Calculated properties

SrCa5Zn6 in C2/m, neutral Zn vacancy (next to 7 Ca, 1 Sr and 6 Zn), 36-atom cell / HSE / density of states within about 0.4 eV of the Fermi level: 0.572 states/eV per atom
Zn2HfO4 in C2/m, Ga substituting for Zn, 1 in 10 / r2SCAN+D3(BJ)-ATM / calculated widest gap near the Fermi level: 3.233 eV / calculated gap between filled and empty levels: 0.000 eV
BaPd2PSb in Fmmm, #69, arsenic substitutional on phosphorus (AsP), 1-in-6 replacement / LDA (remark: doubtful: it includes the strain energy of another functional's geometry) / substitution energy: 0.1 eV
BaScSi in P4/nmm, (101) surface, 8.0 Å film / HSE / density of states within about 0.2 eV of the Fermi level: 0.493 states/eV per atom